First-principles data

compound & system & theory & lowest Hirshfeld spin population on one ethylmethylamido ligand & highest Hirshfeld spin population on one ethylmethylamido ligand \\
\hline
gaseous La(NH2)(NEtMe)2⁻ & doublet, anion of: amidobis(ethylmethylamido)lanthanum & ωB97X-D3(BJ) & 0.04 & 0.06 \\